We ran DFT-r2SCAN on F interstitial at the C-core 90° basal Shockley partial dislocation in silicon carbide (P63mc, #186) (4H polytype, Burgers vector 1/3⟨1-100⟩, line along ⟨11-20⟩, glide plane (0001), core structure: glide set, with the single-period reconstruction, one defect per 12.3 Å of line) and found that its shortest bond length of F at the dislocation core in the +2 charge state is 1.76 Å, its Löwdin atomic charge of F at the dislocation core (defect charge state +2) is -0.39 e, its distance from the dislocation core center to the most stable site, q = +2 is 1.4 Å and its percentage excess in Voronoi volume, in the pristine core, at its preferred site in charge state +2 is -1.8 %.